According to DFT (r2SCAN), tetragonal Zn6MnLi in P4/mmm has a volume of 14 Å³/atom.

At the r²SCAN with independent particles and G0W0's gap, at long wavelengths level, tetragonal MgSb2O6 in P42/mnm (gap: G0W0, wavelength: 589, thickness: 500) shows a long-wave refractive index by independent particles of 1.85 and a long-wave birefringence by independent particles of 0.079. In the lab, MgSb2O6 (P42/mnm) shows a refractive index of 1.885 (bystromite, at 589 nm).

According to the study of adsorption in HSE06+D4 (starting from r²SCAN's structures), the (11-20) surface of Zr5TiN6 in P63/mcm has an adsorption energy of H by HSE06+D4 of -1.17 eV, an adsorption energy of S by HSE06+D4 of -3.15 eV and an adsorption energy of H less that of S by HSE06+D4 of 1.98 eV.

According to QSGW with the vertex, trigonal ZnMg2As2 in P3m1 has a band gap by QSGW with the vertex of 1.45 eV and a least direct gap by QSGW with the vertex of 1.66 eV.

According to DFT (r2SCAN), a trigonal Bi2Ce3S(10-12) slab in P-3m1 has a surface energy of 0.5 J/m2.

According to r²SCAN+rVV10, monoclinic PbAs2O4 in P21/c has a net moment of 0.0 μB/atom.

At the DFT (r2SCAN) level, Fe7Ga6 in R-3m shows a net moment of 1.3 μB/atom.

According to hybrid DFT (HSE06), cubic Ca6GeO8 in Fm-3m has an energy of formation of -2.8 eV/atom.

At the r²SCAN+D4 level, tetragonal ZnY3C3 in P4/mmm shows a net moment of 0.0 μB/atom.

At the DFT (r2SCAN) level, an orthorhombic IrSr2O3(001) slab in Immm shows a surface energy of 0.8 J/m2.

At the DFT-PBEsol level, an orthorhombic GaSc6S4(130) slab in Cmcm shows a surface energy of 0.9 J/m2.

According to DFT (r2SCAN), orthorhombic In2NiY in Cmcm has a net moment of 0.0 μB/atom.